| crystal | space group | system | theory | result |
|---|---|---|---|---|
| Al1 Br4 Hg1 Sn1 Tl1 | #8 | - | DFT-PBEsol | lowest ω<sub>opt</sub>(Γ) (< 0 if imaginary) 27.08 1/cm |
| ordered W<sub>0.5</sub>Mo<sub>0.5</sub>Ru | #47 | - | HISS | lowest ω<sub>opt</sub>(Γ) (< 0 if imaginary) 99.40 1/cm |
| Cl6 Rb3 Y1 | #148 | - | DFT-HSE06 | lowest ω<sub>opt</sub>(Γ) (< 0 if imaginary) 47.12 1/cm |
| Au1 Cs2 F6 Li1 | #139 | shear strain of +6.75% between the [110] and [001] directions | DFT-r2SCAN | lowest ω<sub>opt</sub>(Γ) (< 0 if imaginary) 53.03 1/cm; ⟨ε<sub>∞</sub>⟩ 2.574; isotropically averaged refractive index n(λ → ∞) 1.604 |
| C15 TaV2 | Fd-3m | -3% uniaxial strain along [110] | DFT-r2SCAN | lowest ω<sub>opt</sub>(Γ) (< 0 if imaginary) 156.2 1/cm |
| Au2 Cs1 O4 Rb1 | #38 | at 1 GPa | DFT-r2SCAN | lowest ω<sub>opt</sub>(Γ) (< 0 if imaginary) 55.37 1/cm |
| O1 Te3 Zn4 | #215 | -1.5% equibiaxial strain in (001) | DFT-HSE06 | lowest ω<sub>opt</sub>(Γ) (< 0 if imaginary) 62.05 1/cm |
| In1 O4 Rb2 Tl1 | #10 | -2% equibiaxial strain in (010) | DFT-r2SCAN | lowest ω<sub>opt</sub>(Γ) (< 0 if imaginary) 78.68 1/cm; ⟨ε<sub>∞</sub>⟩ 4.203; isotropically averaged refractive index n(λ → ∞) 2.050 |
| Cu1 In1 S1 Se1 | #24 | - | DFT (LDA) | lowest ω<sub>opt</sub>(Γ) (< 0 if imaginary) 63.54 1/cm |
| Pt4 Rh3 Ru1 | #123 | - | DFT-PBEsol | lowest ω<sub>opt</sub>(Γ) (< 0 if imaginary) 90.55 1/cm |
| Ge1 Pd1 Y2 | #38 | - | DFT-HSE06 | lowest ω<sub>opt</sub>(Γ) (< 0 if imaginary) 92.01 1/cm |
| P2 Ru2 Y1 | #139 | at the lattice parameters of ScRu<sub>2</sub>P<sub>2</sub> | MACE-MPA-0 (machine-learned potential) | lowest ω<sub>opt</sub>(Γ) (< 0 if imaginary) 135.4 1/cm |
| Li2PtO3 | C2/m | at 10 GPa | DFT-PBEsol | lowest ω<sub>opt</sub>(Γ) (< 0 if imaginary) 159.4 1/cm; ⟨ε<sub>∞</sub>⟩ 5.507; isotropically averaged refractive index n(λ → ∞) 2.347 |
| ordered Na<sub>0.5</sub>K<sub>1.5</sub>S | #115 | - | DFT-PBEsol | lowest ω<sub>opt</sub>(Γ) (< 0 if imaginary) 72.05 1/cm; ⟨ε<sub>∞</sub>⟩ 3.289; isotropically averaged refractive index n(λ → ∞) 1.814; signed birefringence (n<sub>ε</sub> − n<sub>ω</sub>) -0.001 |
| Cd2SeTe | I-42d | - | DFT-r2SCAN | lowest ω<sub>opt</sub>(Γ) (< 0 if imaginary) 38.51 1/cm |
| Cd1 Se3 Te2 Zn4 | #160 | - | PET-MAD-S 1.6 (machine-learned potential) | lowest ω<sub>opt</sub>(Γ) (< 0 if imaginary) 26.26 1/cm |